DFT results

| Formula | Case | Method | Remark | Thermochemical onset at 0 K [eV] |
|---|---|---|---|---|
| electron-impact ion-pair formation from gas-phase GeBr₃I giving GeBr₂I⁺ and Br⁻ | - | ωB97M-V//ωB97X-D3(BJ) | not checked against measurements | 7.65 |
| gas-phase dissociative ionization e⁻ + Mo(CNMe) → Mo + CNMe⁺ + 2 e⁻ | CNMe: methyl isocyanide | PBE0-D3(BJ)//ωB97X-D3(BJ) | not checked against measurements; a ground state's spin is unsure | 11.98 |
| the gas-phase dissociative electron attachment e⁻ + ScH(vinyl)2 → ScH(vinyl) + C2H3⁻ | - | B2GP-PLYP-D3(BJ)//ωB97X-D3(BJ) | not checked against measurements | 3.01 |
| gas-phase dissociative electron attachment e⁻ + B(OiPr) → B + OiPr⁻ | - | r²SCAN-D4//ωB97X-D3(BJ) | not checked against measurements | 4.47 |